crystal, case, functional, remark, ΔE_seg from a substitutional site in bulk MoSi2 (negative = attractive) [eV]
substitutional Cu on the Si sublattice at the (211) twin boundary in C11b MoSi2, "Si substitutional site, 2.0 Å off the boundary plane, 1 solute/0.85 nm²", r2SCAN, not checked against measurements, -0.29